PBEsol ΔSCF on r²SCAN+rVV10 geometries run on clean NiSi(010) surface (indexed in Pnma with b as the shortest axis), surface Ni atom (bonded to H and 4 Si; 0.2 Å above the adsorbate-free surface's top heavy atom) beside intact adsorbed SiHMe3, adsorption density 0.89 nm⁻² (remark: its lab check passed, but had no case like this; the thin slab distorts; the surface is metastable, as it has a lower form; its calibration, in a metal, may not carry over) finished: core-level Ni 2p3/2 binding energy (from the Fermi level, calibrated to one measured line) = 853.04 eV
r²SCAN ΔSCF on r²SCAN+rVV10 geometries run on clean NiAl(110) slab, surface Ni atom (bonded to 6 Al and 4 Ni, and to C of the adsorbate; 0.1 Å below the adsorbate-free surface's top heavy atom; one of 2 alike) beside reacted GaMe3 (split into C2H6Ga (on Ni) and CH3 (on Al and Ni)), adsorption density 1.08 nm⁻² (remark: its lab check passed, but had no case like this; other products may be lower) finished: core-level Ni 2p3/2 binding energy (from the Fermi level, calibrated to one measured line) = 852.60 eV, core-level Ni 2p3/2 binding-energy shift (relative to the substrate's own line) = -0.28 eV, initial-state part of the Ni 2p3/2 shift (relative to the substrate's own line) = -0.20 eV, final-state (screening) part of the Ni 2p3/2 shift (relative to the substrate's own line) = -0.08 eV